{"compound": "LaNa2KI6", "space_group": "R3", "method": "r²SCAN", "static dielectric constant κ": 6.5}
{"compound": "rutile tin(IV) oxide", "space_group": "P4_2/mnm", "system": "-1% biaxial strain parallel to (110)", "method": "RS-DDH", "calculated minimum direct energy gap [eV]": 3.491, "lab value": "SnO2 (P42/mnm): band gap = 3.6 eV (n-type)"}
{"compound": "Ag2PdBa", "space_group": "R-3m", "method": "LDA", "remark": "without LO-TO splitting", "maximum zone-center phonon frequency (no LO-TO splitting) [cm-1]": 189}
{"compound": "BaCaBiH", "space_group": "P-6m2", "method": "HSE", "volume per atom [A^3/atom]": 29.5}